Computed values

compound	symmetry	system	theory	result
Sc3Zr	C2/m	-	OFR2	electronic density of states near the Fermi level (within about 0.4 eV) 1.578 states/eV per atom
MgZn4O5	Immm	(010) surface, 8.5 Å film	HSE	surface formation energy 0.74 J m-2